Simulation summary

Compound & Space group & System & Theory & Remark & Result \\
\hline
gadolinium antimonide & - & film with its surfaces parallel to the (001) planes, thickness of about 9 Å, with substitution of the outermost Gd by La & DFT (LDA) & - & average nearest-neighbor distance ⟨d$_{NN}$⟩ 3.060 angstrom; out-of-plane distance between the outermost atoms 6.254 angstrom; nearest-neighbour distance from a substitution site to the rest of the slab 3.060 angstrom \\
trigonal CaZn$_2$Sb$_2$ (11-20) & P-3m1, #164 & 6.7 Å thick & DFT-PBE & - & average nearest-neighbor distance ⟨d$_{NN}$⟩ 2.778 angstrom; film thickness (nucleus to nucleus) 4.943 angstrom; smallest interatomic separation 2.671 angstrom \\
tetragonal CuBiOTe (100) & P4/nmm, #129 & 8.0 Å thick & DFT-PBEsol & - & average nearest-neighbor distance ⟨d$_{NN}$⟩ 2.325 angstrom; film thickness (nucleus to nucleus) 6.149 angstrom; smallest interatomic separation 2.112 angstrom \\
orthorhombic ordered Ta$_{0.5}$Nb$_{0.5}$P (010) & Imm2, #44 & 6.6 Å thick & DFT-PBEsol & - & average nearest-neighbor distance ⟨d$_{NN}$⟩ 2.440 angstrom; film thickness (nucleus to nucleus) 5.237 angstrom; smallest interatomic separation 2.379 angstrom \\
orthorhombic ordered Ga$_{0.2}$Al$_{0.8}$As (100) & Imm2, #44 & 4.1 Å thick & DFT-PBE & - & average nearest-neighbor distance ⟨d$_{NN}$⟩ 2.419 angstrom; film thickness (nucleus to nucleus) 2.522 angstrom; smallest interatomic separation 2.415 angstrom \\
tetragonal BaSrTiO$_4$ (100) & I4mm, #107 & 5.9 Å thick & DFT-PBEsol & - & average nearest-neighbor distance ⟨d$_{NN}$⟩ 2.129 angstrom; film thickness (nucleus to nucleus) 4.037 angstrom; smallest interatomic separation 1.866 angstrom \\
bismuth telluride & - & two-dimensional structure & DFT-PBE & - & average nearest-neighbor distance ⟨d$_{NN}$⟩ 3.003 angstrom; out-of-plane distance between the outermost atoms 6.582 angstrom; lattice parameter a 4.414 angstrom; length of lattice vector b 11.08 angstrom; average distance from Bi to its 3 nearest neighbors 3.041 angstrom \\
calcium magnesium silicide & - & film with its surfaces parallel to the (010) planes, thickness of about 9 Å, with substitution of the outermost Mg by Pb & DFT-PBEsol & - & average nearest-neighbor distance ⟨d$_{NN}$⟩ 2.818 angstrom; out-of-plane distance between the outermost atoms 7.460 angstrom; nearest-neighbour distance from a substitution site to the rest of the slab 2.824 angstrom \\
PtFe & - & film with its surfaces parallel to the (110) planes, thickness of about 8 Å, with substitution of the outermost Fe by Mn & DFT-PBEsol & - & average nearest-neighbor distance ⟨d$_{NN}$⟩ 2.648 angstrom; out-of-plane distance between the outermost atoms 5.901 angstrom; nearest-neighbour distance from a substitution site to the rest of the slab 2.667 angstrom \\
monoclinic Al$_3$NPSb (010) & Cm, #8 & 7.3 Å thick & DFT-r2SCAN & - & average nearest-neighbor distance ⟨d$_{NN}$⟩ 2.068 angstrom; film thickness (nucleus to nucleus) 6.853 angstrom; smallest interatomic separation 1.796 angstrom \\
monoclinic lithium niobate (001) & C2/c, #15 & 19.6 Å thick & DFT-PBEsol & - & average nearest-neighbor distance ⟨d$_{NN}$⟩ 1.901 angstrom; film thickness (nucleus to nucleus) 20.99 angstrom; smallest interatomic separation 1.747 angstrom \\
rhombohedral B$_2$NP (11-20) & R3m, #160 & 8.7 Å thick & DFT-PBEsol & - & average nearest-neighbor distance ⟨d$_{NN}$⟩ 1.631 angstrom; film thickness (nucleus to nucleus) 8.113 angstrom; smallest interatomic separation 1.482 angstrom \\
trigonal TaSi$_2$C$_2$Sn (11-20) & P3m1, #156 & 7.8 Å thick & DFT-PBE & - & average nearest-neighbor distance ⟨d$_{NN}$⟩ 2.029 angstrom; film thickness (nucleus to nucleus) 7.096 angstrom; smallest interatomic separation 1.784 angstrom \\
tetragonal GaAl$_2$P$_3$ (100) & I-4m2, #119 & 7.7 Å thick & DFT-PBEsol & - & average nearest-neighbor distance ⟨d$_{NN}$⟩ 2.334 angstrom; film thickness (nucleus to nucleus) 6.246 angstrom; smallest interatomic separation 2.320 angstrom \\
ScVAs2Br2 & Pm & sheet, 1 layer & PBE+D3(BJ) & - & average nearest-neighbor distance ⟨d$_{NN}$⟩ 2.502 angstrom; out-of-plane distance between the outermost atoms 3.405 angstrom; lattice parameter a 3.554 angstrom; length of lattice vector b 6.333 angstrom \\
GaSb & I-4m2 & (100) surface, 16.6 Å film & DFT-PBE & - & average nearest-neighbor distance ⟨d$_{NN}$⟩ 2.855 angstrom; film thickness (nucleus to nucleus) 14.33 angstrom; smallest interatomic separation 2.831 angstrom \\
rhombohedral BaSrCuO$_2$Br (11-20) & R3m, #160 & 6.1 Å thick & DFT (LDA) & - & average nearest-neighbor distance ⟨d$_{NN}$⟩ 2.177 angstrom; film thickness (nucleus to nucleus) 4.263 angstrom; smallest interatomic separation 1.767 angstrom \\
orthorhombic ordered Ge$_{0.5}$Si$_{0.5}$O$_2$ (010) & P2$_1$2$_1$2, #18 & 9.4 Å thick & DFT-PBE & - & average nearest-neighbor distance ⟨d$_{NN}$⟩ 1.735 angstrom; film thickness (nucleus to nucleus) 8.943 angstrom; smallest interatomic separation 1.633 angstrom \\
diyttrium carbide electride (11-20) & - & 5.4 Å thick & DFT-PBE & - & average nearest-neighbor distance ⟨d$_{NN}$⟩ 2.312 angstrom; film thickness (nucleus to nucleus) 3.574 angstrom; smallest interatomic separation 2.276 angstrom \\
PdSe2 & Pa-3 & (001) surface, 6.2 Å film & DFT-PBE & - & average nearest-neighbor distance ⟨d$_{NN}$⟩ 2.489 angstrom; film thickness (nucleus to nucleus) 4.843 angstrom; smallest interatomic separation 2.458 angstrom \\
trigonal GaAlBAs$_3$ (11-20) & P3m1, #156 & 7.7 Å thick & DFT-r2SCAN & - & average nearest-neighbor distance ⟨d$_{NN}$⟩ 2.239 angstrom; film thickness (nucleus to nucleus) 6.586 angstrom; smallest interatomic separation 2.040 angstrom \\
CdZnO2 & P3m1 & (11-20) surface, 6.9 Å film & DFT-PBE & - & average nearest-neighbor distance ⟨d$_{NN}$⟩ 1.994 angstrom; film thickness (nucleus to nucleus) 5.504 angstrom; smallest interatomic separation 1.891 angstrom \\
rhombohedral Ti$_4$CrFe$_2$Ni (11-20) & R3m, #160 & 8.5 Å thick & DFT-PBE & doubtful & average nearest-neighbor distance ⟨d$_{NN}$⟩ 2.476 angstrom; film thickness (nucleus to nucleus) 6.378 angstrom; smallest interatomic separation 2.361 angstrom \\
trigonal InGa$_2$Sb$_3$ (11-20) & P3m1, #156 & 4.4 Å thick & DFT-PBEsol & - & average nearest-neighbor distance ⟨d$_{NN}$⟩ 2.642 angstrom; film thickness (nucleus to nucleus) 3.087 angstrom; smallest interatomic separation 2.605 angstrom \\
cubic VNiSi (110) & F-43m, #216 & 7.8 Å thick & DFT-PBE & - & average nearest-neighbor distance ⟨d$_{NN}$⟩ 2.320 angstrom; film thickness (nucleus to nucleus) 5.949 angstrom; smallest interatomic separation 2.276 angstrom \\
corundum-type lutetium sulfide (0001) & - & 12.0 Å thick & DFT-r2SCAN & - & average nearest-neighbor distance ⟨d$_{NN}$⟩ 2.615 angstrom; film thickness (nucleus to nucleus) 9.258 angstrom; smallest interatomic separation 2.552 angstrom \\
TaB2 & - & (11-20) film, about 9 Å thick, with Mo for the outermost Ta & DFT-PBEsol & - & average nearest-neighbor distance ⟨d$_{NN}$⟩ 1.972 angstrom; out-of-plane distance between the outermost atoms 7.756 angstrom; nearest-neighbour distance from a substitution site to the rest of the slab 2.294 angstrom \\
tin monoselenide & - & film with its surfaces parallel to the (110) planes, thickness of about 11 Å, with substitution of the outermost Se by S & DFT-PBEsol & - & average nearest-neighbor distance ⟨d$_{NN}$⟩ 2.806 angstrom; out-of-plane distance between the outermost atoms 8.115 angstrom; nearest-neighbour distance from a substitution site to the rest of the slab 2.707 angstrom \\
TiZnTe4 & P2/m & (100) surface, 17.7 Å film & DFT-PBEsol & - & average nearest-neighbor distance ⟨d$_{NN}$⟩ 2.713 angstrom; film thickness (nucleus to nucleus) 15.29 angstrom; smallest interatomic separation 2.655 angstrom \\
tetragonal SiS2 & I-42d & (110) surface, 10.0 Å film & DFT-PBE & - & average nearest-neighbor distance ⟨d$_{NN}$⟩ 2.095 angstrom; film thickness (nucleus to nucleus) 9.822 angstrom; smallest interatomic separation 1.953 angstrom \\
Pb3S2Se & P-3m1 & (10-10) surface, 11.0 Å film & DFT-PBEsol & - & average nearest-neighbor distance ⟨d$_{NN}$⟩ 2.764 angstrom; film thickness (nucleus to nucleus) 9.445 angstrom; smallest interatomic separation 2.655 angstrom \\
trigonal zirconium molybdate & P-3m1, #164 & two-dimensional structure, layer number N = 1 & r²SCAN+D3(BJ) & - & average nearest-neighbor distance ⟨d$_{NN}$⟩ 1.782 angstrom; out-of-plane distance between the outermost atoms 6.946 angstrom; lattice parameter a 5.893 angstrom \\